DFT results

Formula; Space group; Method; Result
ordered BaAg₂In₁.₅Ga₀.₅; P-4m2; r2SCAN; "interband ε2 (3 eV) 4.2; interband ε2 (5 eV) 5.0"
Ti₆RhSn₂; P-62m; r2SCAN; "interband ε2 (0.5 eV) 47; interband ε2 (0.75 eV) 34; interband ε2 (1 eV) 30; interband ε2 (1.25 eV) 31; interband ε2 (1.5 eV) 27; interband ε2 (2 eV) 18"